First-principles data

a model fitted to full electron-phonon transport (PBEsol, on bands fitted to HSE06's, with spin-orbit coupling) gives silver copper tantalum telluride (AgCu<sub>2</sub>TaTe<sub>4</sub>) [P-42m] (carriers: holes) an optimised power factor S²σ for hole doping (directional mean, model calibrated on full matrix elements) of 28 μW/(cm K²).